Calculated properties

We ran r2SCAN+rVV10//rev-vdW-DF2 on AlH3Cl* → AlH2Cl* + H* on Mo(110) (remark: this method puts whole depositions too far uphill; a bond is so stretched that an adsorbate may be little more than its pieces) and found that its reaction energy for separately adsorbed reactants and products is -0.57 eV.